Calculations on a surface Zn atom (bonded to 3 O, and to C of the adsorbate; 1.0 Å below the adsorbate-free surface's top heavy atom) beside reacted ZnEt2 (split into C2H5Zn (on O) and C2H5 (on Zn)) on hydroxylated wurtzite ZnO(0001), with 5.6 bridging OH per nm² (coverage 0.92 per nm²) with PBEsol ΔSCF on r2SCAN+rVV10 geometries (remark: its lab check passed, but had no case like this; the slab has an unscreened polarization field; the slab's own field lowers the top's lines by roughly 0.2 eV against the substrate's; other products may be lower) yield a core-level Zn 2p3/2 binding-energy shift (relative to the substrate's own line) of -0.06 eV.